Calculated properties

When C3H6P2O3 (Pmn2_1) is calculated with HSE06, the computed minimum direct band gap is 6.15 eV and the computed SOC-corrected band gap is 6.08 eV.
We ran HSE06 on Cl8HfLi2Sr (P-1) and found that its computed minimum direct band gap is 5.14 eV, its computed SOC-corrected band gap is 4.93 eV and its computed spin-orbit-corrected direct band-gap energy is 5.10 eV.
When F7PbV (P-1) is calculated with HSE06, the computed minimum direct band gap is 3.18 eV, the computed SOC-corrected band gap is 3.16 eV and the computed spin-orbit-corrected direct band-gap energy is 3.20 eV.
When B2CuO6Sn (P-1) is calculated with HSE06, the computed minimum direct band gap is 4.01 eV and the computed SOC-corrected band gap is 4.00 eV.
We ran HSE06 on Cs2AgLuF6 (Fm-3m) and found that its computed minimum direct band gap is 5.55 eV and its computed SOC-corrected band gap is 5.21 eV.
We ran HSE06 on HI2Sr (C2/m) and found that its computed minimum direct band gap is 5.08 eV, its computed SOC-corrected band gap is 4.58 eV and its computed spin-orbit-corrected direct band-gap energy is 4.82 eV.
When C14H24Cl2N4O10 (P-1) is calculated with HSE06, the computed minimum direct band gap is 5.23 eV and the computed SOC-corrected band gap is 5.23 eV.
We ran r²SCAN on N3PSi (Cc) and found that its computed minimum direct band gap is 4.61 eV.
We ran HSE06 on Eu4H14Mg3 (P-62m) and found that its computed minimum direct band gap is 2.20 eV.
We ran HSE06 on Sr3Ca2Sb3 (P63/mcm) and found that its computed minimum direct band gap is 0.25 eV.
We ran r²SCAN on BaCsO4Pa (I4mm) and found that its computed minimum direct band gap is 3.53 eV and its computed SOC-corrected band gap is 3.13 eV.
When Cl7CsGe2Rb2 (C2/m) is calculated with HSE06, the computed minimum direct band gap is 2.39 eV and the computed SOC-corrected band gap is 2.34 eV.
We ran HSE06 on CsHg2Pb2Rb3 (Pm) and found that its computed minimum direct band gap is 0.58 eV, its computed SOC-corrected band gap is 0.51 eV and its computed spin-orbit-corrected direct band-gap energy is 0.64 eV.
We ran HSE06 on Cl7OsTl3 (Cm) and found that its computed minimum direct band gap is 1.38 eV.
We ran HSE06 on As2Cs2KLu (Ibam) and found that its computed minimum direct band gap is 1.80 eV and its computed SOC-corrected band gap is 1.79 eV.
When KAgBeBr4 (P21/m) is calculated with HSE06, the computed minimum direct band gap is 4.47 eV and the computed SOC-corrected band gap is 4.38 eV.
When B2Cl8CsRb (P-3) is calculated with HSE06, the computed minimum direct band gap is 7.28 eV and the computed SOC-corrected band gap is 7.25 eV.
We ran HSE06 on PaHI6 (C2/m) and found that its computed minimum direct band gap is 2.29 eV, its computed SOC-corrected band gap is 2.04 eV and its computed spin-orbit-corrected direct band-gap energy is 2.08 eV.
When B2CdO6Pb (R-3) is calculated with HSE06, the computed minimum direct band gap is 3.38 eV, the computed SOC-corrected band gap is 2.83 eV and the computed spin-orbit-corrected direct band-gap energy is 3.38 eV.
When CrF6GaRb2 (Fm-3m) is calculated with HSE06, the computed minimum direct band gap is 4.51 eV.
When Br3O2Rb4 (C2/c) is calculated with HSE06, the computed minimum direct band gap is 2.81 eV.
When C6H7BrN2O3Pb (P21/c) is calculated with HSE06, the computed minimum direct band gap is 3.06 eV, the computed SOC-corrected band gap is 3.01 eV and the computed spin-orbit-corrected direct band-gap energy is 3.01 eV.
We ran HSE06 on Cs2LiGaP2 (Ibam) and found that its computed minimum direct band gap is 2.08 eV and its computed SOC-corrected band gap is 2.04 eV.
When CoNa2O8SrV2 (P2_1/c) is calculated with HSE06, the computed minimum direct band gap is 3.83 eV.